First-principles data

Calculations on Bi2MgPdO6 (P21/c) with r²SCAN yield a second-order elastic constant C$_{46}$ of 0.1 GPa.

With r²SCAN, we obtain for BFKO$_4$P (Cc, monoclinic) a second-order elastic constant C$_{44}$ of 21.6 GPa, a second-order elastic constant C$_{55}$ of 21.4 GPa, a second-order elastic constant C$_{66}$ of 45.3 GPa, a second-order elastic constant C$_{15}$ of 1.8 GPa, a second-order elastic constant C$_{25}$ of -0.3 GPa and a second-order elastic constant C$_{35}$ of 1.2 GPa.

Calculations on Ni$_4$P$_2$Sc (P4$_2$/mnm, tetragonal) with r²SCAN yield a second-order elastic constant C$_{11}$ of 271 GPa, a second-order elastic constant C$_{12}$ of 141 GPa, a second-order elastic constant C$_{13}$ of 157 GPa, a second-order elastic constant C$_{33}$ of 301 GPa, a second-order elastic constant C$_{44}$ of 98.8 GPa and a second-order elastic constant C$_{66}$ of 84.5 GPa.

Calculations on monoclinic Mo$_5$O$_{16}$U with r2SCAN+U yield a second-order elastic constant C$_{44}$ of 43.4 GPa, a second-order elastic constant C$_{55}$ of 58.2 GPa, a second-order elastic constant C$_{66}$ of 45.8 GPa, a second-order elastic constant C$_{15}$ of 0.2 GPa, a second-order elastic constant C$_{25}$ of -1.8 GPa and a second-order elastic constant C$_{35}$ of 0.4 GPa.